DFT results

Calculations on a Fe-on-Ta substitution in barium metatantalate (space group P-31m) (at the defect's most favorable μ limit) with r²SCAN with HSE06 band edges yield a formation energy in the +1 charge state with the Fermi level at the valence band maximum of 0.68 eV. Calculations on La3Au4Si4 (space group Immm) with DFT (r2SCAN) yield an EFG tensor eigenvalue V<sub>zz</sub> for Au of -12.6 ×10²¹ V/m², a gold electric field gradient (EFG) asymmetry parameter of 0.71, an abs(C<sub>Q</sub>) for Au of 166 MHz and a highest-frequency Au NQR line of 90.0 MHz. Calculations on Mg1 Mn2 Na2 O6 (space group C2/m) with r²SCAN + SOC yield a m<sub>orb</sub>(Mn) for M ∥ [0.32 0 1] of -0.014 Bohr magnetons and a Mn orbital magnetic moment (spin quantization axis along b) of -0.012 Bohr magnetons. Calculations on the 193Ir Mössbauer spectrum of double perovskite Sr<sub>2</sub>FeIrO<sub>6</sub> (space group C2/m) with DFT (r2SCAN) yield a quadrupole splitting (QS) at the Ir site of 0.06 mm/s. Calculations on Ir1 Ni2 Te6 (space group P-31m) with r²SCAN+rVV10 yield an EFG tensor eigenvalue V<sub>zz</sub> for Ir of 8.75 ×10²¹ V/m² and an iridium electric field gradient (EFG) asymmetry parameter of 0.00. With DFT (r2SCAN), we obtain for V2RuPt (space group C2/m) a ruthenium electric field gradient (EFG) asymmetry parameter of 0.33. With DFT (r2SCAN), we obtain for Ag1 La1 Mg1 (space group P-62m) a lowest bulk plasmon energy of 10.31 eV. With DFT (r2SCAN), we obtain for a neutral vacancy on the Sn sublattice in Cu1 Sn3 Zr5 (space group P6<sub>3</sub>/mcm) (under tin-rich conditions) (remark: ends as Cu on Sn's site beside a vacancy of Cu) a net magnetic moment change Δμ of 0.0 Bohr magnetons.